Simulation summary

Compound & Case & Theory & Remark & ε$_{vert}$(+1 → 0) − E$_{VBM}$ of 4H-SiC [eV] & Structural relaxation energy after vertical charging, q = +1 to q = 0 [eV] & ε$_{vert}$(0 → +1) − E$_{VBM}$ of 4H-SiC [eV] & Structural relaxation energy after vertical charging, q = 0 to q = +1 [eV] & Configuration coordinate displacement ΔQ for the +1/0 transition [amu^½ Å] \\
\hline
Si vacancy near the SiO$_2$ interface on both polar faces of 4H-SiC (model 3) & in 4H-SiC, 5.8 Å from interface 1 on the Si face (0001) facing SiO$_2$, bonded to 4 C & DFT-HSE06 & one site in one model; the defect moves or rebonds away from this site; includes a wider rearrangement of the stack; this method missed its lab check & 2.60 & 0.54 & 1.50 & 0.56 & 2.1 \\